Simulation summary

At the DFT-r2SCAN level, Pt3RhCu2Al6 (I4mm, #107) (ε_biax = +2% in the (001) plane, all other strains zero) shows a lowest Γ-point phonon frequency excluding acoustic modes (imaginary reported as negative) of 38.40 cm^-1.

According to DFT-PBEsol, Y2SSe2 (C2/m) has a lowest Γ-point phonon frequency excluding acoustic modes (imaginary reported as negative) of 75.93 cm^-1, an orientationally averaged electronic relative permittivity εr,∞ of 7.307, a mean phonon thermal conductivity κph at a temperature of 300 K of 3.765 W/m-K, a mean phonon thermal conductivity κph at 300 K, excluding phonon-isotope scattering of 3.806 W/m-K and a directionally averaged long-wavelength refractive index of 2.703.

At the DFT-HSE06 level, Ge2Zn3O5 (Cm, #8) shows a lowest Γ-point phonon frequency excluding acoustic modes (imaginary reported as negative) of 56.83 cm^-1.

At the BEEF-vdW level, La2InCu (Fm-3m, #225) shows a lowest Γ-point phonon frequency excluding acoustic modes (imaginary reported as negative) of 32.91 cm^-1.

At the Stillinger-Weber (force field) level, Zn5S3Te2 (I-4m2) shows a lowest Γ-point phonon frequency excluding acoustic modes (imaginary reported as negative) of 49.13 cm^-1.

At the PET-OMAD-S (machine-learned potential) level, MgAg2SiS4 (P-42m, #111) shows a lowest Γ-point phonon frequency excluding acoustic modes (imaginary reported as negative) of 42.10 cm^-1, a mean phonon thermal conductivity κph at a temperature of 300 K of 1.506 W/m-K, a κL perpendicular to c at 300 K of 1.644 W/m-K, a lattice thermal conductivity κL along c at 300 K of 1.231 W/m-K and a mean phonon thermal conductivity κph at 300 K, excluding phonon-isotope scattering of 1.514 W/m-K.

At the DFT-PBEsol level, TiTa3 (P4/mmm, #123) shows a lowest Γ-point phonon frequency excluding acoustic modes (imaginary reported as negative) of 64.97 cm^-1.

According to PET-MAD-S 1.6+D3(BJ) (machine-learned potential), CsSnGaF6 (P1, #1) (uniaxially strained by -3.6% along [001]) (remark: doubtful: this method may have relaxed the cell to another structure than the given one) has a lowest Γ-point phonon frequency excluding acoustic modes (imaginary reported as negative) of 37.93 cm^-1.

According to MACE-MPA-0 (machine-learned potential), Au7Cu (Fm-3m, #225) has a lowest Γ-point phonon frequency excluding acoustic modes (imaginary reported as negative) of 36.82 cm^-1.

According to DFT-PBEsol, EuNiGe3 (I4mm) has a lowest Γ-point phonon frequency excluding acoustic modes (imaginary reported as negative) of 96.62 cm^-1.

According to DFT-PBEsol, LuHf2NbO8 (I-4, #82) has a lowest Γ-point phonon frequency excluding acoustic modes (imaginary reported as negative) of 86.68 cm^-1, an orientationally averaged electronic relative permittivity εr,∞ of 5.268, a directionally averaged long-wavelength refractive index of 2.295 and a birefringence (ne − no) of -0.078.

According to MACE-MPA-0 (machine-learned potential), LiTaSe3 (R3c, #161) (remark: doubtful: the cells may differ in a second way, such as a distortion that only some of them made, so their differences needn't come from the stated change) has a lowest Γ-point phonon frequency excluding acoustic modes (imaginary reported as negative) of 28.99 cm^-1.